Computed values

CdZn2Te3 (Cc)
functional: r2SCAN+rVV10
mean on-site force constant Φ_ii of Cd: 82 N/m
mean on-site force constant Φ_ii of Zn: 84 N/m
mean on-site force constant Φ_ii of Te: 119 N/m

BaAgSF (P4/nmm, No. 129)
functional: r²SCAN
mean on-site force constant Φ_ii of Ag: 36 N/m
mean on-site force constant Φ_ii of Ba: 96 N/m
mean on-site force constant Φ_ii of S: 72 N/m
mean on-site force constant Φ_ii of F: 63 N/m